Computed values

r²SCAN shifted to the HSE06 gap gives K2ZrTe3O12 (#166) a static index of refraction (electronic only) of 1.80, a high-frequency dielectric constant of 3.26, an index of refraction at 589 nm of 1.84, a birefringence in the long-wavelength limit of 0.043, a birefringence at 589 nm of 0.049 and an Abbe no. of 32.
r²SCAN+rVV10 shifted to the HSE06 gap predicts that YCl3·6H2O (P2/c) has a static index of refraction (electronic only) of 1.60, a high-frequency dielectric constant of 2.56, an index of refraction at 589 nm of 1.61, a birefringence in the long-wavelength limit of 0.008, a birefringence at 589 nm of 0.008 and an Abbe no. of 57.
r²SCAN shifted to the HSE06 gap with spin–orbit coupling gives Cs2RbNp3O12 (R-3m) a static index of refraction (electronic only) of 2.05, a high-frequency dielectric constant of 4.18, an index of refraction at 589 nm of 2.18, a birefringence in the long-wavelength limit of 0.137, a birefringence at 589 nm of 0.266 and a photon energy hν at the 1 per micron onset of direct absorption of 2.59 eV.
r²SCAN+rVV10 shifted to the HSE06 gap gives cubic CsK2Sb a static index of refraction (electronic only) of 2.56, a high-frequency dielectric constant of 6.57, an index of refraction at 589 nm of 3.32, a photon energy hν at the 1 per micron onset of direct absorption of 1.81 eV, a computed absorption onset energy minus bandgap of 0.03 eV and a photon energy hν at the 10 per micron onset of direct absorption of 2.04 eV. In experiments on it, the refractive index is 0.717 (at 206 nm).
r²SCAN shifted to the HSE06 gap predicts that CaNb2O3(PO4)2 (C2/c) has a static index of refraction (electronic only) of 1.92, a high-frequency dielectric constant of 3.67, an index of refraction at 589 nm of 1.97, a birefringence in the long-wavelength limit of 0.037, a birefringence at 589 nm of 0.048 and an Abbe no. of 23.
r²SCAN+U shifted to the HSE06 gap gives FeGaF5 (C2/m) a static index of refraction (electronic only) of 1.48, a high-frequency dielectric constant of 2.20, an index of refraction at 589 nm of 1.49, a birefringence in the long-wavelength limit of 0.011, a birefringence at 589 nm of 0.011 and an Abbe no. of 72.
r²SCAN+rVV10 shifted to the HSE06 gap gives RaSrS2 (#166) a static index of refraction (electronic only) of 2.09, a high-frequency dielectric constant of 4.36, an index of refraction at 589 nm of 2.17, a birefringence in the long-wavelength limit of 0.009, a birefringence at 589 nm of 0.014 and an Abbe no. of 17.
r²SCAN+rVV10 shifted to the HSE06 gap gives KSbTeSe (#156) a static index of refraction (electronic only) of 3.41, a high-frequency dielectric constant of 11.6, an index of refraction at 589 nm of 4.63, a birefringence in the long-wavelength limit of 0.505, a birefringence at 589 nm of 1.550 and a photon energy hν at the 1 per micron onset of direct absorption of 1.79 eV.
r²SCAN+rVV10 shifted to the HSE06 gap predicts that RbNp2Br7 (#65) has a static index of refraction (electronic only) of 1.83, a high-frequency dielectric constant of 3.37, an index of refraction at 589 nm of 1.88, a birefringence in the long-wavelength limit of 0.004, a birefringence at 589 nm of 0.010 and an Abbe no. of 26.
r²SCAN shifted to the HSE06 gap gives KCaBO3 (#12) a static index of refraction (electronic only) of 1.62, a high-frequency dielectric constant of 2.63, an index of refraction at 589 nm of 1.64, a birefringence in the long-wavelength limit of 0.063, a birefringence at 589 nm of 0.067 and an Abbe no. of 50.
r²SCAN+U shifted to the HSE06 gap gives Fe3OF5 (#65) a static index of refraction (electronic only) of 1.74, a high-frequency dielectric constant of 3.04, an index of refraction at 589 nm of 1.86, a birefringence in the long-wavelength limit of 0.188, a birefringence at 589 nm of 0.181 and a photon energy hν at the 1 per micron onset of direct absorption of 1.59 eV.
r²SCAN shifted to the HSE06 gap predicts that K3RhF6 (#12) has a static index of refraction (electronic only) of 1.49, a high-frequency dielectric constant of 2.21, an index of refraction at 589 nm of 1.50, a birefringence in the long-wavelength limit of 0.006, a birefringence at 589 nm of 0.007 and an Abbe no. of 65.
r²SCAN shifted to the HSE06 gap gives K2CrHf2S6 (C2/m) a static index of refraction (electronic only) of 2.43, a high-frequency dielectric constant of 5.91, an index of refraction at 589 nm of 2.44, a birefringence in the long-wavelength limit of 0.529, a birefringence at 589 nm of 0.570 and a photon energy hν at the 1 per micron onset of direct absorption of 1.59 eV.
r²SCAN shifted to the HSE06 gap with spin–orbit coupling predicts that BiMg2VO6 (#62) has a static index of refraction (electronic only) of 2.02, a high-frequency dielectric constant of 4.09, an index of refraction at 589 nm of 2.08, a birefringence in the long-wavelength limit of 0.072, a birefringence at 589 nm of 0.084 and an Abbe no. of 24.
r²SCAN+U shifted to the HSE06 gap predicts that MgV4O8 (#5) has a static index of refraction (electronic only) of 2.30, a high-frequency dielectric constant of 5.31, an index of refraction at 589 nm of 3.02, a birefringence in the long-wavelength limit of 0.232, a birefringence at 589 nm of 0.714 and a photon energy hν at the 1 per micron onset of direct absorption of 2.09 eV.
r²SCAN shifted to the HSE06 gap predicts that Ca2MgWO6 (#14) has a static index of refraction (electronic only) of 2.05, a high-frequency dielectric constant of 4.18, an index of refraction at 589 nm of 2.10, a birefringence in the long-wavelength limit of 0.019, a birefringence at 589 nm of 0.021 and an Abbe no. of 26.
r²SCAN+rVV10 shifted to the HSE06 gap predicts that Ca3PbTe4 (Cmmm) has a static index of refraction (electronic only) of 2.72, a high-frequency dielectric constant of 7.43, an index of refraction at 589 nm of 3.01, a birefringence in the long-wavelength limit of 0.022, a birefringence at 589 nm of 0.050 and an Abbe no. of 7.6.
r²SCAN shifted to the HSE06 gap gives YNbNi2Sn2 (#31) a static index of refraction (electronic only) of 4.71, a high-frequency dielectric constant of 22.1, an index of refraction at 589 nm of 5.10, a birefringence in the long-wavelength limit of 0.026, a birefringence at 589 nm of 0.337 and a photon energy hν at the 1 per micron onset of direct absorption of 0.90 eV.
r²SCAN shifted to the HSE06 gap gives CaCuScTe2S (#63) a static index of refraction (electronic only) of 3.04, a high-frequency dielectric constant of 9.26, an index of refraction at 589 nm of 3.42, a birefringence in the long-wavelength limit of 0.201, a birefringence at 589 nm of 0.256 and a photon energy hν at the 1 per micron onset of direct absorption of 1.48 eV.
r²SCAN+rVV10 shifted to the HSE06 gap gives Rb3CePm2S6 (#12) a static index of refraction (electronic only) of 2.00, a high-frequency dielectric constant of 4.00, an index of refraction at 589 nm of 2.05, a birefringence in the long-wavelength limit of 0.085, a birefringence at 589 nm of 0.098 and an Abbe no. of 25.
r²SCAN+U shifted to the HSE06 gap gives CeAc3O6 (#148) a static index of refraction (electronic only) of 1.90, a high-frequency dielectric constant of 3.62, an index of refraction at 589 nm of 1.94, a birefringence in the long-wavelength limit of 0.002, a birefringence at 589 nm of 0.007 and a photon energy hν at the 1 per micron onset of direct absorption of 3.33 eV.
r²SCAN shifted to the HSE06 gap gives CaHgO2 (R-3m) a static index of refraction (electronic only) of 2.00, a high-frequency dielectric constant of 4.00, an index of refraction at 589 nm of 2.06, a birefringence in the long-wavelength limit of 0.337, a birefringence at 589 nm of 0.378 and an Abbe no. of 23.
r²SCAN+rVV10 shifted to the HSE06 gap predicts that C16H11F3N2O3 (#2) has a static index of refraction (electronic only) of 1.81, a high-frequency dielectric constant of 3.29, an index of refraction at 589 nm of 1.90, a birefringence in the long-wavelength limit of 0.352, a birefringence at 589 nm of 0.466 and an Abbe no. of 9.6.
r²SCAN shifted to the HSE06 gap predicts that EuGe(BO3)2 (R-3) has a static index of refraction (electronic only) of 1.82, a high-frequency dielectric constant of 3.32, an index of refraction at 589 nm of 1.91, a birefringence in the long-wavelength limit of 0.038, a birefringence at 589 nm of 0.020 and a photon energy hν at the 1 per micron onset of direct absorption of 2.54 eV.
r²SCAN+U shifted to the HSE06 gap predicts that MnInAlF6 (P312) has a static index of refraction (electronic only) of 1.56, a high-frequency dielectric constant of 2.44, an index of refraction at 589 nm of 1.59, a birefringence in the long-wavelength limit of 0.020, a birefringence at 589 nm of 0.026 and an Abbe no. of 27.
r²SCAN+rVV10 shifted to the HSE06 gap gives C11H11CaNO7 (#2) a static index of refraction (electronic only) of 1.73, a high-frequency dielectric constant of 2.99, an index of refraction at 589 nm of 1.79, a birefringence in the long-wavelength limit of 0.300, a birefringence at 589 nm of 0.327 and an Abbe no. of 13.
r²SCAN shifted to the HSE06 gap gives Ag3ClF3 (#2) a static index of refraction (electronic only) of 2.85, a high-frequency dielectric constant of 8.14, a birefringence in the long-wavelength limit of 1.618, a birefringence at 589 nm of 0.279, a photon energy hν at the 1 per micron onset of direct absorption of 1.24 eV and a computed absorption onset energy minus bandgap of 0.09 eV.
r²SCAN+rVV10 shifted to the HSE06 gap gives C8H6FKO3 (#14) a static index of refraction (electronic only) of 1.67, a high-frequency dielectric constant of 2.80, an index of refraction at 589 nm of 1.71, a birefringence in the long-wavelength limit of 0.176, a birefringence at 589 nm of 0.194 and an Abbe no. of 29.
r²SCAN+rVV10 shifted to the HSE06 gap gives CuSbS2 (#62) a static index of refraction (electronic only) of 3.37, a high-frequency dielectric constant of 11.4, an index of refraction at 589 nm of 4.56, a birefringence in the long-wavelength limit of 0.143, a birefringence at 589 nm of 0.779 and a photon energy hν at the 1 per micron onset of direct absorption of 1.64 eV.
r²SCAN+rVV10 shifted to the HSE06 gap predicts that CsAg2YCl6 (#146) has a static index of refraction (electronic only) of 1.81, a high-frequency dielectric constant of 3.29, an index of refraction at 589 nm of 1.85, a birefringence in the long-wavelength limit of 0.010, a birefringence at 589 nm of 0.012 and an Abbe no. of 33.
r²SCAN+rVV10 shifted to the HSE06 gap gives C8H4N2 (#31) a static index of refraction (electronic only) of 1.82, a high-frequency dielectric constant of 3.31, an index of refraction at 589 nm of 1.88, a birefringence in the long-wavelength limit of 0.362, a birefringence at 589 nm of 0.407 and an Abbe no. of 17.
r²SCAN+rVV10 shifted to the HSE06 gap predicts that RbBeI3 (#12) has a static index of refraction (electronic only) of 1.91, a high-frequency dielectric constant of 3.64, an index of refraction at 589 nm of 1.96, a birefringence in the long-wavelength limit of 0.035, a birefringence at 589 nm of 0.040 and an Abbe no. of 26.